{"compound": "LiAl(SO4)2 (lithium aluminum sulfate)", "space_group": "P-4, #81", "method": "HSE06", "computed bandgap [eV]": 7.73}
{"compound": "CsAlC2N4", "space_group": "I-42d, #122", "method": "HSE06", "computed bandgap [eV]": 4.97}
{"compound": "CsNa2Bi3F12", "space_group": "P3", "method": "PBE", "computed bandgap [eV]": 4.81}
{"compound": "PtI3Cl", "space_group": "Cc, #9", "method": "r²SCAN+rVV10", "computed bandgap [eV]": 0.76}
{"compound": "Ag2Rb2GeS4", "space_group": "Fddd, #70", "method": "r²SCAN+rVV10", "computed bandgap [eV]": 2.22}
{"compound": "CaLiC2N", "space_group": "P1, #1", "method": "r²SCAN", "computed bandgap [eV]": 2.75}
{"compound": "SiHF3 (trifluorosilane)", "space_group": "R3m, #160", "method": "optB86b-vdW", "computed bandgap [eV]": 8.44}
{"compound": "BeCO3", "space_group": "P3121", "method": "HSE06", "computed bandgap [eV]": 8.05}
{"compound": "Ba5SrO10C2", "space_group": "Pmc21, #26", "method": "r²SCAN", "computed bandgap [eV]": 4.25}
{"compound": "InNi6Y12", "space_group": "Im-3, #204", "method": "r²SCAN", "computed bandgap [eV]": 0.00}
{"compound": "Ga2Sr3As4", "space_group": "C2/c, #15", "method": "HSE06", "computed bandgap [eV]": 1.35}
{"compound": "Sb2O3", "space_group": "P21", "method": "HSE06", "computed bandgap [eV]": 3.81, "expt.": "Sb2O3 (phase not stated): band gap 4.2 eV"}
{"compound": "GdNa3Cl6", "space_group": "R-3, #148", "method": "r²SCAN", "computed bandgap [eV]": 4.30}
{"compound": "AuNaO", "space_group": "I4/mmm, #139", "method": "HSE06", "computed bandgap [eV]": 2.08}
{"compound": "HfPbN2", "space_group": "P4/nmm, #129", "method": "r²SCAN", "computed bandgap [eV]": 0.99}
{"compound": "SrGa2Se4", "space_group": "Cccm", "method": "HSEsol", "computed bandgap [eV]": 2.74}
{"compound": "CdCl2-type NiCl2", "space_group": "R-3m", "method": "HSE06", "computed bandgap [eV]": 4.22, "expt.": "band gap 4.7 eV"}
{"compound": "HfAg2Cs2S4", "space_group": "C222, #21", "method": "HSE06", "computed bandgap [eV]": 3.16}
{"compound": "Hg4B6O11", "space_group": "C2, #5", "method": "r²SCAN+rVV10", "computed bandgap [eV]": 2.61}
{"compound": "CrRbI3", "space_group": "Pnma, #62", "method": "r²SCAN", "computed bandgap [eV]": 0.00}
{"compound": "IrBa2H5", "space_group": "Pmn21, #31", "method": "HSE06", "computed bandgap [eV]": 1.27}
{"compound": "Cu3AsS3", "space_group": "R3c, #161", "method": "HSE06", "computed bandgap [eV]": 1.97, "expt.": "Cu3AsS3 (phase not stated): band gap 1.0 eV"}
{"compound": "La2Nb2N5F", "space_group": "Cm", "method": "r²SCANh", "computed bandgap [eV]": 1.62}
{"compound": "Pt3Th3Sb4", "space_group": "I-43d, #220", "method": "HSE06", "computed bandgap [eV]": 1.35}